Calculated properties

amorphous Al2O3 with 7.2×10¹⁴ OH/cm², MoOCl4 adsorbed on a full inhibitor layer of ethanol (bound by EtOH + OH* → C2H5O* + H2O; 5.4 per nm²), 1.11 nm² cell, gas at 10 Pa | transition-state theory on rev-vdW-DF2//r²SCAN+rVV10 (remark: not checked against measurements; one patch of a glass that a learned potential made; the slab has a lower form; with estimated vibrations) | log10 of the equilibrium fractional coverage by the intact molecule at 400 °C, ignoring reactions -9.9
CoSi (cobalt monosilicide) (space group P2_13, cubic), Pt replacing Si | r²SCAN + defect scattering theory (remark: not checked against measurements; only the initial slope, as a whole at.% may add far less; may not be converged with the cell's size; it's magnetic in only some functionals) | dρ_0/dc (c → 0) 796 μΩ cm per at.%
solid Er(C11H20NO2)3 (C11H20NO2 has SMILES COCCN=C(C)C=C([O-])C(C)(C)C), molecular crystal, space group P-1, 2 formula units per primitive cell | r²SCAN+rVV10//rev-vdW-DF2 (remark: the same calculation in rev-vdW-DF2 missed its lab check on differences between like compounds) | static energy of sublimation ΔE_sub, phonons and molecular vibrations excluded 193.6 kJ/mol | approximate solid-to-gas enthalpy change at 298 K (static energy change − 2RT) 188.7 kJ/mol
ordered Hf0.5Zr0.5O2 (space group Pc, monoclinic), vacancy–C defect pair (V_O–C_O), polar orthorhombic phase, Hf and Zr in alternate (001) planes, charge +3, spin 1/2, on the O site with 1 Hf and 2 Zr at a mean 2.11 Å and the O site with 2 Hf and 1 Zr at a mean 2.11 Å, about C1 symmetry, nucleus: C with 1 O at 1.40 Å, 2 Hf at 2.19 to 2.42 Å and 1 Zr at 2.27 Å, part of the defect and with the most spin | HSE06 hybrid DFT | ¹³C hyperfine A-tensor eigenvalue closest to zero 1.66 MHz | ¹³C hyperfine principal value A_2 (intermediate in magnitude) -7.90 MHz | largest-magnitude principal value of the ¹³C hyperfine tensor 187 MHz | core spin-polarisation contribution to the ¹³C Fermi contact term -73.7 MHz
InF3(01-12), ligand transfer F* + GeCl4 → Cl* + GeFCl3, which hands Cl to a top In atom (originally bonded to 6 F), 1.17 nm² cell | RPBE//r²SCAN+rVV10 (remark: not checked against measurements) | binding energy of the reactant on the surface before reaction (negative if bound) 0.87 eV | energy change of reaction, separated reactants to products after desorption -0.12 eV | reaction energy with products still adsorbed, relative to the separated reactants 0.41 eV | energy to desorb the gaseous product -0.53 eV
hydroxyl-covered monoclinic HfO2(-111) with OH densities of 2.3 nm⁻² (terminal) and 2.3 nm⁻² (bridging), surface Hf atom (bonded to 6 O, and to O of the adsorbate; 1.6 Å below the adsorbate-free surface's top heavy atom; one of 3 alike) beside intact adsorbed Mo(CO)6, coverage 0.76 per nm² | HSE06 ΔSCF on r²SCAN+rVV10 geometries (remark: its lab check passed, but had no case like this; a bond of the surface opens; less sure for a transition metal in a compound) | hafnium 4f7/2 core-electron binding energy shift (ΔCEBE) from the same level in the substrate 0.10 eV
the gas-phase dissociative ionization e⁻ + SiF4(py) → SiF4⁺ + pyridine + 2 e⁻, py: pyridine | r²SCAN-D4//ωB97X-D3(BJ) (remark: not checked against measurements) | minimum energy thermochemically required for the reaction at 0 K 15.15 eV
Mg on In's site with added H near the interface of amorphous Al2O3 on bixbyite In2O3(001), 3.8 Å into the bixbyite In2O3 from interface 1 | HSE06 hybrid DFT (remark: one site in one model; not checked against measurements) | E_bind of H (isolated-atom reference, positive = stable against loss of the atom), same charge 0 with and without the atom 4.94 eV | hydrogen binding energy referenced to the isolated atom (Fermi energy at the center of the bixbyite In2O3 bandgap, positive if favorable) 4.38 eV | E_b vs. free H atom (E_F = E_c of bixbyite In2O3, > 0 if bound) 3.08 eV
adlayer of iodine atoms on the Si/Ti-terminated (131) facet of TiSi2 in the C54 structure (unit cell with a < b < c), 1.11 nm² cell | harmonic free energies on rev-vdW-DF2 (remark: not checked against measurements; rough, and ignores reactions) | equilibrium θ under I2 (10 Pa, 200 °C) 5.4 per nm² | equilibrium θ under I2 (10 Pa, 300 °C) 5.4 per nm² | equilibrium θ under I2 (10 Pa, 400 °C) 5.4 per nm²
amorphous InGaZnO4 of low density (5.53 g/cm³), O atom (bonded to 1 In and 2 Ga; 2.64 Å from the defect) at an O vacancy holding one H (charge +1; as H on metal; the missing O was bonded to 2 In and 1 Ga; nearest metals Ga at 2.0 Å, In at 2.1 Å, In at 2.7 Å, Ga at 3.0 Å and Zn at 3.3 Å) | LAK on r²SCAN geometries (remark: such values missed their lab check; a learned potential made the glass) | C_Q (e²qQ/h) of ¹⁷O 4.67 MHz
C15 HfW2 (space group Fd-3m, cubic), r2SCAN structure | r2SCAN meta-GGA | areal ballistic conductance for transport normal to the (001) plane 0.457 ×10¹⁵ S/m² | areal ballistic conductance for transport normal to the (110) plane 0.467 ×10¹⁵ S/m² | areal ballistic conductance for transport normal to the (111) plane 0.465 ×10¹⁵ S/m²
gaseous (cyclopentadienyl)indium (InCp), In atom (bonded to 5 C), isolated molecule | r²SCAN+rVV10 | length of the In–C bond 2.61 Å
native copper oxide modeled as Cu2O(100) with 5.6 bridging OH nm⁻², reaction AlMe3 → AlMe2* + Me* (AlMe3 = trimethylaluminium), 1.43 nm² cell, gas at 10 Pa | transition-state theory on optB88-vdW//r²SCAN+rVV10 (remark: r2SCAN+rVV10 missed its lab check on sticking probabilities; the saddle covers only part of the step; with estimated vibrations) | log10 k_fwd (k_fwd in s⁻¹, adsorbed reactant) at 250 °C 2.3
4H-silicon carbide, interstitial Ir atom, net spin 1 μB at charge +2 and 0 μB at charge +1, in a metastable form at charge +1 | r2SCAN meta-GGA (remark: one charge is never the lowest (negative U)) | generalised configuration coordinate offset ΔQ between the +2 and +1 charge states 3.53 amu^½ Å | peak atomic displacement for the +2/+1 charge-state pair 0.21 Å
ZnMe2 adsorbed on a free monolayer of MoS2, coverage 0.72 per nm², intact | r²SCAN+rVV10 (remark: not checked against measurements) | E_ads (negative for stable adsorption) -0.35 eV
C2H4 on α-cristobalite SiO2(101) with 2.4 trimethylsiloxy and 2.4 OH groups per nm², coverage 0.61 per nm², intact | rev-vdW-DF2//r²SCAN+rVV10 (remark: not checked against measurements; one of several forms of this termination) | E_ads (negative for stable adsorption) -0.29 eV